rev-vdW-DF2 predicts that SiH3SiH2SiH2 adsorbed on Si-terminated IrSi(011) (axes b < a < c) precovered with 7.6 Si per nm² (1.57 nm² cell) has a shortest bond from adsorbate Si to surface Si of 2.35 angstrom, an intra-adsorbate Si–H bond length of 1.50 angstrom and a d_Si–Si of the adsorbed species of 2.36 angstrom. PBEsol on rescaled r2SCAN geometries gives (0001) cleavage through a layer of substitutional Mo on Ru sites in Ru (P6$_{3}$/mmc) (1 Mo per 4 primitive in-plane unit cells (planar density 3.95 × 10¹⁴ cm⁻²), electrically neutral cell, fracture plane between layers initially 2.13 Å apart) (remark: not checked against measurements) a change in the work of rigid separation from the pure host value, per molybdenum atom of 0.05 eV, a critical stress σ$_{c}$ for rigid cleavage, estimated at the r²SCAN peak-stress opening of 42.0 GPa and a relative shift of the maximum traction from the pure-crystal value, estimated at the opening of maximum traction in r2SCAN of -0.2 %. ωB97M-V//r2SCAN+rVV10 gives the ligand transfer O* + PCl3 → O-PCl2* + Cl*, which hands Cl to a top Zr atom (originally bonded to 6 O) on m-ZrO$_{2}$(-111), clean surface (1.33 nm² surface cell) (remark: not checked against measurements; other bonds change too) a reaction energy relative to the separated reactants of -3.13 eV. HISS gives defect complex of W_Zn and H near the interface of amorphous HfO$_{2}$ on amorphous InGaZn$_{4}$O$_{7}$ (z = 0.3 Å into amorphous HfO$_{2}$, with z = 0 at interface 1) (remark: one site in one model; includes a wider rearrangement of the stack; the passivant doesn't stay bonded at the defect; not checked against measurements) a ΔE$_{pass}$ relative to H$_{2}$ molecules, E$_{F}$ at mid-gap of a-InGaZn$_{4}$O$_{7}$ (negative = exothermic) of -1.44 eV. PBEsol ΔSCF on r2SCAN+rVV10 geometries predicts that a C atom (in CO; bonded to O, and to O and Ir of the surface) of reacted dicobalt hexacarbonyl tert-butylacetylene (split into C10H10Co2O4 (on Ir), CO (on Ir and O) and CO2 (with O from the slab, with no bond to the surface)) on Ir(111), with a quarter layer of O in fcc hollows (2×2) (coverage 0.98 per nm²) (remark: not checked against measurements; other products may be lower) has a core-level C 1s binding-energy shift (relative to C bonded to O and Co in gaseous CCTBA, a mean over 6 such atoms, after adding the adsorbate-free surface's work function) of -1.22 eV. DFT-LDA gives anatase TiO$_{2}$:Y (2 Y replacing Ti, 1 O vacancy, 24-formula-unit cell) (minimum-energy configuration found, unstressed, SG Pm, ideal anatase axes a ≤ b, single-domain, T = 0 K, clamped strain) (remark: the same calculation in r2SCAN+rVV10 missed its lab check; a very soft mode makes the permittivity uncertain along one axis; functionals disagree over twofold along one direction) a smallest principal value of the zero-frequency dielectric tensor of 24.0, a second-largest principal static dielectric constant of 47.0 and a static dielectric constant ε$_{s}$ (largest principal component) of 212. r2SCAN on r2SCAN+rVV10 geometries predicts that a surface In atom (bonded to 6 O; 1.7 Å below the adsorbate-free surface's top heavy atom) beside reacted acetylacetone (enol) (split into C5H7O2 (on In) and H (on O)) on bixbyite-phase In$_{2}$O$_{3}$(111) after hydroxylation, with 3.4 OH/nm² in bridging positions (coverage = 0.56/nm2) (remark: other products may be lower) has an In Bader charge (ground state) of 1.94 e and a q$_{Bader}$(In) with the core hole (hole charge included) of 2.38 e. r²SCAN gives wurtzite ZnS containing 4.17 at.% magnesium relative to total cations (σ = 0, single SQS configuration, Zn$_{46}$Mg$_{2}$S$_{48}$) (remark: not checked against measurements) a longitudinal sound velocity v$_{33}$^D of 6.07 km/s. r2SCAN+rVV10 predicts that the band of the O-H stretch of OH bonded to Al and Hf (the lower in wavenumber of 2 such; one mode per cell) at the reacting site after the step O-H* + HfCl4 → O-HfCl3* + HCl on hydroxylated α-Al$_{2}$O$_{3}$(1-102) surface with 4.1 terminal and 4.1 bridging OH groups per nm² (cell area 1.2 nm²) (remark: the product may have lower forms) has a mean internuclear distance r of the bonds taking part in the stretch of 0.969 angstrom and a Cartesian harmonic force constant k coupling the two atoms along their bond of 45.8 eV/Å². r2SCAN+rVV10 predicts that the band of the bend of CH bonded to two C and Cu (mixed with the bend of CH bonded to two C and Ru; the 6th highest in wavenumber of 8 such; one mode per cell) at the reacting site after the step RuCp2 → Ru(C5H5)* + C5H5* on bare Cu(111) surface (cell area 0.9 nm²) (remark: the product may have lower forms) has a contrib. of named motion to band of 43 %. r2SCAN ΔSCF predicts that a Zn atom (neighbours O at 1.89, 1.91 and 1.99 Å; H at 1.81 Å; nearest metal Ga at 2.96 Å; 1.8 Å from the defect) at an O vacancy holding one H (charge +1; as H on metal; the missing O was bonded to 2 In and 2 Zn; nearest metals Zn at 2.0 Å, In at 2.1 Å, In at 2.4 Å, Zn at 2.5 Å and Zn at 3.5 Å) in a-InGaZnO (In:Ga:Zn = 2:1:3) (remark: not checked against measurements; a learned potential made the glass; without the cell's charged background, about 0.2 eV higher per unit of positive charge) has a Zn 2p core-level binding energy shift relative to the Zn average in the defect-free film of 0.59 eV. B3LYP-D4/C-PCM gives the aqueous cleavage of the Si-N bond of Si(CH2SiH3)(OH)2-NHSiH3 (a cluster model of SiCN) by F⁻ with NH4⁺ (3 further explicit waters, etchant at 1 mol/L, its parts already together, associative path) (remark: this method missed its lab check; ωB97M-V's Si-N barriers are far below those from measured etch rates) a free energy rise between the two structures that determine the ωB97M-V barrier (25 °C) of 69.8 kJ mol⁻¹. r²SCAN predicts that a F$_{i}$-S$_{O}$ pair in monoclinic HfO$_{2}$ (P2$_{1}$/c) (most favourable atomic arrangement for each defect charge) (remark: not checked against measurements) has a charge-state transition level (-/+) referenced to the VBM of 1.93 eV, a pressure coefficient of the energy separation from the VBM up to the (+1/-1) level of -22 meV/GPa and a pressure coefficient of E$_{C}$ − ε(+1/-1) of 27 meV/GPa. harmonic transition-state theory on optB88-vdW//rev-vdW-DF2 gives the reaction SiH$_{3}$Cl* → SiH$_{3}$* + Cl* on Si-terminated PtSi(011) (axes b < a < c) precovered with 15.8 Si per nm² (surface cell area 1.58 nm²) (remark: the same calculation in rev-vdW-DF2 missed its lab check on clean surfaces' barriers; the search may have missed a lower arrangement of the layer) a log10 of the forward rate constant in s⁻¹ at 200 °C of 5.6, a log10 of the forward rate constant in s⁻¹ at 300 °C of 6.6, a log10 of the forward rate constant in s⁻¹ at 400 °C of 7.3 and a log10 of the fraction of gas-phase collisions with the surface that lead to reaction at 300 °C of -4.7. r2SCAN ΔSCF predicts that a-InGaZnO (In:Ga:Zn = 2:1:2) (sample 5, generated by quenching, no defect introduced) (remark: such values missed their lab check; a learned potential made the glass) has an offset of the average oxygen 1s minus indium 3d binding-energy difference from the crystalline In$_{2}$O$_{3}$ value of 0.08 eV, a change in the average O 1s − Ga 2p binding energy difference relative to crystalline β-Ga$_{2}$O$_{3}$ of -0.36 eV and an offset of the average oxygen 1s minus zinc 2p binding-energy difference from the crystalline ZnO value of -0.38 eV. r²SCAN predicts that an O atom (bonded to 3 In and 1 Ga; 3.24 Å from the defect) at an O vacancy (charge 0; the missing O was bonded to 2 In and 2 Ga; nearest metals Ga at 1.3 Å, In at 1.9 Å, In at 2.2 Å, Ga at 2.6 Å and Ga at 3.6 Å) in a-InGaO (In:Ga = 1:1) (remark: such values missed their lab check; a learned potential made the glass) has a ¹⁷O quadrupolar coupling constant C_Q of 1.72 MHz and an EFG asymmetry parameter η of 0.74. HSE06 on r2SCAN geometries gives a Zn atom (neighbours O at 2.00, 2.03, 2.07 and 2.19 Å; H at 1.78 Å; nearest metal Ga at 2.87 Å; 1.78 Å from the defect) at an O vacancy holding one H (charge 0; as H on metal; the missing O was bonded to 1 Ga and 2 Zn; nearest metals Zn at 1.6 Å, Zn at 1.8 Å, Ga at 2.2 Å, Zn at 3.3 Å and Ga at 3.3 Å) in InGaZnO$_{4}$ in a low-density amorphous state at 5.53 g/cm³ (remark: not checked against measurements; a learned potential made the glass; the isotropic part lacks core polarization; this form is never the stable one in HSE06) a ⁶⁷Zn isotropic hyperfine parameter A$_{iso}$ of 41.8 MHz, a smallest-magnitude principal value of the ⁶⁷Zn hyperfine tensor of 39.5 MHz, an intermediate-magnitude principal value of the ⁶⁷Zn hyperfine tensor of 40.1 MHz and a zinc-67 principal hyperfine parameter A of largest magnitude of 45.9 MHz. RPBE//rev-vdW-DF2 gives bond cleavage in H$_{2}$O$_{2}$* yielding OOH* and H* on the (111) facet of Rh after preadsorption of 1.9 C5H4Et per nm² (surface cell area 1.57 nm²) (remark: any barrier to entering the layer is left out; a reactant or product has no intact minimum) a transition-state energy referenced to the vapour-phase reactant of 0.43 eV. r2SCAN on HSE06 geometries gives Ir$_{Si}$ in β-Si$_{3}$N$_{4}$ (q = -2, S = 1/2, approximately C1 symmetry) (remark: the ground state is unsure) a sum of Ir atomic spin populations of 0.62 electrons, a sum of N atomic spin populations of 0.30 electrons and a sum of Si atomic spin populations of 0.09 electrons. transition-state theory on rev-vdW-DF2//r2SCAN+rVV10 predicts that the reaction OH* + MeOH → OMe* + H2O (surface group's replacement) on hydroxylated anatase TiO$_{2}$(001) (4.7 terminal OH nm⁻²) (1.28 nm² surface cell) (remark: not checked against measurements; the products lie above the transition state) has a lg(r/s⁻¹) per free surface site, gas → TS, 1 Torr, 100 °C of 4.7, a lg(r/s⁻¹) per free surface site, gas → TS, 1 Torr, 200 °C of 4.0, a lg(r/s⁻¹) per free surface site, gas → TS, 1 Torr, 300 °C of 3.6, a lg(r/s⁻¹) per free surface site, gas → TS, 1 Torr, 400 °C of 3.3, a lg(k/s⁻¹), adsorbed state → TS, at 100 °C of 6.5 and a lg(k/s⁻¹), adsorbed state → TS, at 200 °C of 7.8. HSE06 ΔSCF on r2SCAN geometries predicts that a Li$_{Ga}$-F$_{O}$ pair in monoclinic Ga$_{2}$O$_{3}$ (charge -1, on the O site with 3 Ga at 1.84 to 1.94 Å and the Ga site with 4 O at 1.84 to 1.87 Å, atom: Li with 3 O at 1.84 to 1.90 Å and 1 F at 1.98 Å, part of the defect) (remark: such values missed their lab check, which had only other elements) has a ΔE$_{B}$(Li 1s) relative to Li_Ga (q = -2) of 0.07 eV. PBEsol on HSE06 geometries predicts that a V$_{O}$-B$_{Mg}$ pair in rock salt MgO (charge state +2, total spin 1/2, point group approx. Cs) has a sum of B atomic spin populations of 0.02 electrons, a sum of Mg atomic spin populations of 0.72 electrons and a sum of O atomic spin populations of 0.26 electrons. harmonic transition-state theory on RPBE//rev-vdW-DF2 gives H atom transfer from adsorbed SiHBr to the Si-terminated Mo$_{5}$Si$_{3}$(110) surface, leaving SiBr* a log10 of the forward rate constant in s⁻¹ at 200 °C of 9.0, a log10 of the forward rate constant in s⁻¹ at 300 °C of 9.7, a log10 of the forward rate constant in s⁻¹ at 400 °C of 10.1 and a log10(k$_{rev}$/s⁻¹) at 300 °C, per site at unit coverages of 7.4. RPBE//rev-vdW-DF2 gives the reaction N2O* → NO* + N* on Mo(110) precovered with 2.3 (EtCp) per nm² (1.75 nm² cell) (remark: the clean surface's cell may differ in width; the clean surface's value is doubtful) a ΔE$_{TS}$ relative to the clean surface (gas-phase reference for both) of 0.26 eV.